Simulation summary

| crystal | case | functional | remark | result |
|---|---|---|---|---|
| the gas-phase protolysis MoCl4 + CH3CH(CH3)OH → Mo(CH3CH(CH3)O)Cl3 + HCl | - | transition-state theory with Eckart tunneling on PBE0-D3(BJ)//ωB97X-D3(BJ) | the same calculation in ωB97M-V missed its lab check on rates; overstated, as the saddle lies below the reactants | log10 of the rate constant in cm³ molecule⁻¹ s⁻¹ (100 °C, high-pressure limit) -13.3; log10 of the rate constant in cm³ molecule⁻¹ s⁻¹ (200 °C, high-pressure limit) -13.6; log10 of the rate constant in cm³ molecule⁻¹ s⁻¹ (300 °C, high-pressure limit) -13.8; log10 of the rate constant in cm³ molecule⁻¹ s⁻¹ (400 °C, high-pressure limit) -13.8 |
| gas-phase silylation reaction B(CH3)3 + Si2H6 → CH3B(CH3)SiH3 + SiH3CH3 | - | transition-state theory with Eckart tunneling on ωB97M-V//ωB97X-D3(BJ) | not checked against measurements | log10 of the rate constant in cm³ molecule⁻¹ s⁻¹ (100 °C, high-pressure limit) -38.3; log10 of the rate constant in cm³ molecule⁻¹ s⁻¹ (200 °C, high-pressure limit) -33.4; log10 of the rate constant in cm³ molecule⁻¹ s⁻¹ (300 °C, high-pressure limit) -30.2; log10 of the rate constant in cm³ molecule⁻¹ s⁻¹ (400 °C, high-pressure limit) -27.8 |
| the gas-phase reaction Si(CH3)2(N(CH3)2)2 + SiH3OH → Si(CH3)2(OSiH3)(N(CH3)2) + HN(CH3)2 | second reactant: a molecular model of a lone silanol, in its smallest model; surface modeled: silica | transition-state theory with Eckart tunneling on PBE0-D3(BJ)//ωB97X-D3(BJ) | not checked against measurements; part of the path wasn't followed, so the barrier may be higher | log10 of the rate constant in cm³ molecule⁻¹ s⁻¹ (100 °C, high-pressure limit) -22.2; log10 of the rate constant in cm³ molecule⁻¹ s⁻¹ (200 °C, high-pressure limit) -20.9; log10 of the rate constant in cm³ molecule⁻¹ s⁻¹ (300 °C, high-pressure limit) -20.0; log10 of the rate constant in cm³ molecule⁻¹ s⁻¹ (400 °C, high-pressure limit) -19.3 |
| gas-phase ligand exchange between MoOCl4 and Si2H6 to form MoH(O)Cl3 and SiH3SiH2Cl | - | transition-state theory with Eckart tunneling on PW6B95-D3(BJ)//ωB97X-D3(BJ) | not checked against measurements; part of the path wasn't followed, so the barrier may be higher | log10 of the rate constant in cm³ molecule⁻¹ s⁻¹ (100 °C, high-pressure limit) -23.6; log10 of the rate constant in cm³ molecule⁻¹ s⁻¹ (200 °C, high-pressure limit) -21.6; log10 of the rate constant in cm³ molecule⁻¹ s⁻¹ (300 °C, high-pressure limit) -20.3; log10 of the rate constant in cm³ molecule⁻¹ s⁻¹ (400 °C, high-pressure limit) -19.4 |
| the gas-phase ligand exchange NbCl5 + Si2H6 → NbHCl4 + SiH3SiH2Cl | - | transition-state theory with Eckart tunneling on r2SCAN-D4//ωB97X-D3(BJ) | not checked against measurements | log10 of the rate constant in cm³ molecule⁻¹ s⁻¹ (100 °C, high-pressure limit) -24.7; log10 of the rate constant in cm³ molecule⁻¹ s⁻¹ (200 °C, high-pressure limit) -22.5; log10 of the rate constant in cm³ molecule⁻¹ s⁻¹ (300 °C, high-pressure limit) -21.1; log10 of the rate constant in cm³ molecule⁻¹ s⁻¹ (400 °C, high-pressure limit) -20.0 |
| gas-phase ligand exchange between BBr3 and Zn(C2H5)2 to form BBr2CH2CH3 and Zn(C2H5)Br | - | transition-state theory with Eckart tunneling on PBE0-D3(BJ)//ωB97X-D3(BJ) | not checked against measurements | log10 of the rate constant in cm³ molecule⁻¹ s⁻¹ (100 °C, high-pressure limit) -16.4; log10 of the rate constant in cm³ molecule⁻¹ s⁻¹ (200 °C, high-pressure limit) -16.2; log10 of the rate constant in cm³ molecule⁻¹ s⁻¹ (300 °C, high-pressure limit) -16.1; log10 of the rate constant in cm³ molecule⁻¹ s⁻¹ (400 °C, high-pressure limit) -15.9 |
| gas-phase ligand exchange between MoO2I2 and Al(CH3)3 to form MoO2(CH3)I and Al(CH3)2I | - | transition-state theory with Eckart tunneling on PBE0-D3(BJ)//ωB97X-D3(BJ) | not checked against measurements; overstated, as the saddle lies below the reactants | log10 of the rate constant in cm³ molecule⁻¹ s⁻¹ (100 °C, high-pressure limit) -10.7; log10 of the rate constant in cm³ molecule⁻¹ s⁻¹ (200 °C, high-pressure limit) -11.7; log10 of the rate constant in cm³ molecule⁻¹ s⁻¹ (300 °C, high-pressure limit) -12.3; log10 of the rate constant in cm³ molecule⁻¹ s⁻¹ (400 °C, high-pressure limit) -12.7 |
| abstraction reaction VCl4 + H → VCl3 + HCl in the gas phase | - | transition-state theory with Eckart tunneling on PBE0-D3(BJ)//ωB97X-D3(BJ) | not checked against measurements | log10 of the rate constant in cm³ molecule⁻¹ s⁻¹ (100 °C, high-pressure limit) -10.7; log10 of the rate constant in cm³ molecule⁻¹ s⁻¹ (200 °C, high-pressure limit) -10.5; log10 of the rate constant in cm³ molecule⁻¹ s⁻¹ (300 °C, high-pressure limit) -10.4; log10 of the rate constant in cm³ molecule⁻¹ s⁻¹ (400 °C, high-pressure limit) -10.3 |
| the gas-phase oxidative addition RhCl(PF3) + SiH2Cl2 → Rh(SiH2Cl)Cl2(PF3) | - | transition-state theory with Eckart tunneling on ωB97M-V//ωB97X-D3(BJ) | this method missed its lab check on rates; in ωB97M-V at 300 °C it's limited by collisions, so only an upper bound; needs a change of spin, so may be far slower; overstated, as the saddle lies below the reactants; may be far slower at low pressure | log10 of the rate constant in cm³ molecule⁻¹ s⁻¹ (100 °C, singlet path, high-pressure limit) -9.6; log10 of the rate constant in cm³ molecule⁻¹ s⁻¹ (200 °C, singlet path, high-pressure limit) -9.5; log10 of the rate constant in cm³ molecule⁻¹ s⁻¹ (300 °C, singlet path, high-pressure limit) -9.7; log10 of the rate constant in cm³ molecule⁻¹ s⁻¹ (400 °C, singlet path, high-pressure limit) -10.3 |
| gas-phase reaction BBr3 + CH3OH → BBr2OCH3 + HBr | - | transition-state theory with Eckart tunneling on CCSD(T)//ωB97X-D3(BJ) | the same calculation in ωB97M-V missed its lab check on rates; its basis overbinds saddles with such heavy atoms, so the barrier is probably too low | log10 of the rate constant in cm³ molecule⁻¹ s⁻¹ (100 °C, high-pressure limit) -15.9; log10 of the rate constant in cm³ molecule⁻¹ s⁻¹ (200 °C, high-pressure limit) -15.6; log10 of the rate constant in cm³ molecule⁻¹ s⁻¹ (300 °C, high-pressure limit) -15.3; log10 of the rate constant in cm³ molecule⁻¹ s⁻¹ (400 °C, high-pressure limit) -15.1 |
| abstraction reaction MoCl5 + H → MoCl4 + HCl in the gas phase | - | transition-state theory with Eckart tunneling on CCSD(T)//ωB97X-D3(BJ) | not checked against measurements; its basis overbinds saddles with such heavy atoms, so the barrier is probably too low | log10 of the rate constant in cm³ molecule⁻¹ s⁻¹ (100 °C, high-pressure limit) -11.0; log10 of the rate constant in cm³ molecule⁻¹ s⁻¹ (200 °C, high-pressure limit) -10.9; log10 of the rate constant in cm³ molecule⁻¹ s⁻¹ (300 °C, high-pressure limit) -10.7; log10 of the rate constant in cm³ molecule⁻¹ s⁻¹ (400 °C, high-pressure limit) -10.6 |
| the gas-phase ligand exchange Ga(CH3)3 + TiCl4 → Ga(CH3)2Cl + Ti(CH3)Cl3 | - | transition-state theory with Eckart tunneling on PW6B95-D3(BJ)//ωB97X-D3(BJ) | not checked against measurements; a lower saddle may exist | log10 of the rate constant in cm³ molecule⁻¹ s⁻¹ (100 °C, high-pressure limit) -16.1; log10 of the rate constant in cm³ molecule⁻¹ s⁻¹ (200 °C, high-pressure limit) -15.9; log10 of the rate constant in cm³ molecule⁻¹ s⁻¹ (300 °C, high-pressure limit) -15.8; log10 of the rate constant in cm³ molecule⁻¹ s⁻¹ (400 °C, high-pressure limit) -15.7 |